DFT results

Calculations on δ-titanium mononitride (+1.5% isotropic strain within the (001) plane) with r²SCAN yield a mean density of states in a window of roughly ±0.2 eV centred on E_F of 0.426 states/eV per atom, an average Fermi velocity of 7.045 10⁵ m/s, an E_strained − E_unstrained of 8.126 meV/atom and an average in-plane stress (tensile positive) of 9.245 GPa. Calculations on CrN2W in No. 187 with PBEsol yield a mean density of states in a window of roughly ±0.2 eV centred on E_F of 0.773 states/eV per atom, an average Fermi velocity of 3.265 10⁵ m/s, a spin polarization near E_F of 21.73 % and a maximum local spin moment of 0.577 Bohr magnetons. Calculations on a nanosheet of ReS4Ti (-0.75% equibiaxial in-plane strain) with PBEsol yield a mean density of states in a window of roughly ±0.2 eV centred on E_F of 0.345 states/eV per atom, an E_strained − E_unstrained of 1.790 meV/atom and a mean normal membrane stress (tension positive) of -1.127 N/m. Calculations on Sc2TaVAl2As2 in Pm (at 6 GPa) with PBEsol yield a mean density of states in a window of roughly ±0.2 eV centred on E_F of 0.325 states/eV per atom. With PBEsol, we obtain for CuNi2Sn in No. 216 (at p = 1.5 GPa) a mean density of states in a window of roughly ±0.2 eV centred on E_F of 0.540 states/eV per atom and an average Fermi velocity of 6.300 10⁵ m/s. Calculations on Ag3Sb in Pmm2 (-2% biaxial strain in the (100) plane) with PW91 yield a mean density of states in a window of roughly ±0.2 eV centred on E_F of 0.284 states/eV per atom. With PBE, we obtain for NiTi2 in Fm-3m a mean density of states in a window of roughly ±0.2 eV centred on E_F of 1.825 states/eV per atom. With optB88-vdW, we obtain for CGeSi2 in No. 25 a mean density of states in a window of roughly ±0.2 eV centred on E_F of 0.057 states/eV per atom. Calculations on NaNb2O6Sc in No. 123 with PBE yield a mean density of states in a window of roughly ±0.2 eV centred on E_F of 0.555 states/eV per atom. With PBE, we obtain for C5Mo2Si2Ti in No. 160 a mean density of states in a window of roughly ±0.2 eV centred on E_F of 0.432 states/eV per atom. Calculations on In3Sb in No. 25 with r²SCAN yield a mean density of states in a window of roughly ±0.2 eV centred on E_F of 0.376 states/eV per atom and an average Fermi velocity of 8.272 10⁵ m/s. Calculations on gamma'-molybdenum monocarbide (lattice fixed to that of MoN) with LAK yield a mean density of states in a window of roughly ±0.2 eV centred on E_F of 0.292 states/eV per atom. Experiment gives MnSb (P63/mmc) an ordered moment of 3.3 μB (powder, for Mn, 293 K, form factor extrapolated to H = 0, neutron diffraction). Calculations on manganese monoantimonide in No. 194 with revTPSS yield a mean density of states in a window of roughly ±0.2 eV centred on E_F of 0.556 states/eV per atom, a spin polarization near E_F of -6.79 % and a maximum local spin moment of 3.245 Bohr magnetons. With LDA, we obtain for MoN2Zr in No. 187 (+2% isotropic strain within the (0001) plane) a mean density of states in a window of roughly ±0.2 eV centred on E_F of 0.278 states/eV per atom and an average Fermi velocity of 2.359 10⁵ m/s. Calculations on Ag2Ge2Sr in No. 139 with PBEsol yield a mean density of states in a window of roughly ±0.2 eV centred on E_F of 0.301 states/eV per atom. Calculations on Cu2Li in No. 164 with PBE+D3 yield a mean density of states in a window of roughly ±0.2 eV centred on E_F of 0.293 states/eV per atom and an average Fermi velocity of 10.06 10⁵ m/s. With WC, we obtain for NbO6Pb2Sn in No. 87 (lattice fixed to that of Ba2NbSnO6) a mean density of states in a window of roughly ±0.2 eV centred on E_F of 0.160 states/eV per atom. Calculations on W2CrAlN2 in P4mm (-0.5% biaxial strain in the (001) plane) with r²SCAN yield a mean density of states in a window of roughly ±0.2 eV centred on E_F of 0.551 states/eV per atom. Calculations on WMoSi4 in C2/m (+4.5% shear strain between [001] and [010]) with LDA yield a mean density of states in a window of roughly ±0.2 eV centred on E_F of 0.085 states/eV per atom, an E_strained − E_unstrained of 17.66 meV/atom and a σ_shear of 9.505 GPa. With LDA, we obtain for HfSnSe4 in P4/mmm a mean density of states in a window of roughly ±0.2 eV centred on E_F of 0.613 states/eV per atom. Calculations on GeSbZr in No. 129 (+1.5% [100]/[001] shear strain) with PBEsol yield a mean density of states in a window of roughly ±0.2 eV centred on E_F of 0.344 states/eV per atom, an E_strained − E_unstrained of 1.172 meV/atom and a σ_shear of 1.259 GPa. Calculations on LaMgO4Ti in No. 107 with TPSS yield a mean density of states in a window of roughly ±0.2 eV centred on E_F of 0.108 states/eV per atom, a spin polarization near E_F of 96.39 % and a maximum local spin moment of 0.931 Bohr magnetons. With PBE, we obtain for AgZr2 in No. 139 (lattice fixed to that of CuZr2) a mean density of states in a window of roughly ±0.2 eV centred on E_F of 0.560 states/eV per atom. With LAK, we obtain for FePtCo6 in P4/mmm a mean density of states in a window of roughly ±0.2 eV centred on E_F of 0.714 states/eV per atom, a spin polarization near E_F of -67.34 % and a maximum local spin moment of 2.893 Bohr magnetons.